Calculated properties

SnSiGe2 (Pmn21) was studied in MS-B86bl (remark: doubtful: it includes the strain energy of another functional's geometry), where its mixing energy relative to SnGe and SiGe in the Pmna structure equals 53.63 meV per atom.
SnSi3Ge4 (Pm) was studied in DFT-HSE06, where its mixing energy relative to SnGe and SiGe in the Pmna structure equals 31.42 meV per atom.